Simulation summary

1. low-cristobalite SiO2(101) (single-silanol coverage: 4.9 nm⁻²), band of the bend of OH bonded to Hf and Si (one mode per cell) at the reacting site after the step Ge-O-H* + Hf(NMe2)4 → Ge-O-Hf(NMe2)3* + HNMe2 (earlier: GeCl4 binds at O-H and loses Cl as HCl, then H2O replaces the grafted group's Cl with OH, releasing HCl (three times)), in-plane cell area of 1.6 nm²: rev-vdW-DF2 (remark: such values missed their lab check in r2SCAN+rVV10; the product may have lower forms) band position (harmonic approximation) 991 1/cm
2. ferroelectric orthorhombic HfO2, carbon substitutional on oxygen (C(O)), O site in a shell of 4 Hf, mean radius 2.18 Å, charge states +5 and +4 with net moments of 1 μB and 0 μB respectively: DFT-r2SCAN (remark: it has rearranged away from the named sites; one charge is never the lowest (negative U); an unsure charge correction; a lower structure may be missing; such barriers missed their lab check, and real ones can be far lower) Marcus electron-capture barrier, q = +5 1.15 eV, Eb,p (classical, CC diagram, q = +4 before capture) 0.07 eV, nonradiative hole capture barrier in the Marcus approximation, charge state +4 before capture 0.07 eV